{"compound": "short-circuited IrO₂(100)/Hf₀.₅Zr₀.₅O₂(001)/IrO₂(100) capacitor with a polar Pca2_1 film and O-terminated electrodes", "system": "8 cation planes thick, ordered alloy, rutile IrO2 strained to fit the film, abrupt single-domain model, polarization counted from cubic fluorite, with 1/2 O removed and 1/2 F added for each outermost cation at its top interface, polarized away from the top interface, at the interface that the polarization points away from", "method": "r²SCAN+rVV10", "remark": "not checked against measurements; the film reconstructed here", "height of the film's outermost O atom relative to its last cation plane [angstrom]": 1.22}